Hf2Al [I4/mcm, #140]; r²SCAN+rVV10+SOC (remark: doubtful: it includes the strain energy of another functional's geometry); ΔH_f: -0.31 eV atom⁻¹
Rh5Pt4 [I4/mmm, #139]; MS1 (remark: doubtful: it includes the strain energy of another functional's geometry); ΔH_f: -0.03 eV atom⁻¹
Ho2Fe6BC3 [P-6m2, #187]; mBEEF (remark: doubtful: it includes the strain energy of another functional's geometry); ΔH_f: 0.05 eV atom⁻¹
FeHgO [C2/m, #12]; GGA-PBEsol; ΔH_f: -0.48 eV atom⁻¹
SrZnIn2Sn [I4mm, #107]; optB88-vdW (remark: doubtful: it includes the strain energy of another functional's geometry); ΔH_f: -0.29 eV atom⁻¹
Cu2Bi2O2SSe [P4mm, #99], sheet, 1 layer; rVV10; ΔH_f: -0.54 eV atom⁻¹
Ta4Ru [I4/m, #87]; PET-MAD-S 1.6 (machine-learned potential); ΔH_f: -0.19 eV atom⁻¹
CoFCl [P2_1/m, #11]; HSE (remark: doubtful: it includes the strain energy of another functional's geometry); ΔH_f: -1.89 eV atom⁻¹
Hf4BiAsP2 [P-6m2, #187]; GGA-PBEsol; ΔH_f: -1.07 eV atom⁻¹
RbAlPH [P6_3mc, #186]; HSE; ΔH_f: -0.54 eV atom⁻¹
Ba2AuO2I [R-3m, #166]; GGA-PBEsol; ΔH_f: -1.97 eV atom⁻¹
Ta2VSi2 [P4/mbm, #127]; WC (remark: doubtful: it includes the strain energy of another functional's geometry); ΔH_f: -0.57 eV atom⁻¹
WRh3 [P6_3/mmc, #194]; GAM (remark: doubtful: it includes the strain energy of another functional's geometry); ΔH_f: -0.21 eV atom⁻¹
ordered BaSe0.5Te0.5 [R-3m, #166]; r²SCAN+SOC (remark: doubtful: it includes the strain energy of another functional's geometry); ΔH_f: -2.24 eV atom⁻¹
CoAu3Cu2Sn6 [C2/m, #12]; GGA-PBEsol; ΔH_f: -0.15 eV atom⁻¹
Ti4CuGa5 [P4/m, #83]; r²SCAN+D3(BJ)-ATM; ΔH_f: -0.47 eV atom⁻¹
Nb6WCN6 [P3m1, #156]; r²SCAN+SOC; ΔH_f: -1.14 eV atom⁻¹
palladium metaarsenate (PdAs2O6) [P-31m, #162]; r²SCAN (remark: doubtful: two programs disagree under PBEsol); ΔH_f: -1.06 eV atom⁻¹
Hf3Mn2Ag [P4/mmm, #123]; PET-OMat-S (machine-learned potential); ΔH_f: -0.17 eV atom⁻¹
ordered Fe3Al0.5In1.5Si3 [P1, #1]; HSE; ΔH_f: 0.26 eV atom⁻¹
Ga3AlP2Sb2 [Pmm2]; GAM; ΔH_f: -0.06 eV atom⁻¹
ordered Mg0.5Cd0.5Se0.5Te0.5 [R3m, #160]; r²SCAN+D3(BJ)-ATM (remark: doubtful: it includes the strain energy of another functional's geometry); ΔH_f: -0.94 eV atom⁻¹
CsScHgF6 [P312, #149]; r²SCAN; ΔH_f: -3.10 eV atom⁻¹
BaSr2Pb2Nb4O15 [P3m1]; GGA-PBEsol; ΔH_f: -2.67 eV atom⁻¹